DFT results

1. NiAs-type ScTe, substitutional Ag impurity at the Sc site (Ag<sub>Sc</sub>), sublattice concentration 1/18: HSE06 hybrid DFT (remark: doubtful) substitution energy 1.39 eV
2. Ba<sub>2</sub>AuO<sub>2</sub>Br (R-3m), substitutional S impurity at the Br site (S<sub>Br</sub>), sublattice concentration 1/4: vdW-DF2 substitution energy 2.30 eV
3. Mg<sub>3</sub>Ga<sub>13</sub> (Amm2), substitutional Al impurity at the Ga site (Al<sub>Ga</sub>) (site 3 of 7), sublattice concentration 1/26: WC (remark: doubtful: it includes the strain energy of another functional's geometry) substitution energy 0.10 eV
4. MgCd<sub>5</sub>Se<sub>4</sub>Te<sub>2</sub> (P3m1), substitutional Cl impurity at the Se site (Cl<sub>Se</sub>) (site 3 of 4), sublattice concentration 1/12: PET-OMat-S (machine-learned potential) substitution energy 0.00 eV